Simulation summary

## K2Pt (Fm-3m, cubic)
r²SCAN+rVV10 results
ρ: 4.35 g/cc
E_hull (compound itself excluded from the hull): 183 meV/atom
E_coh per atom: 2.61 eV/atom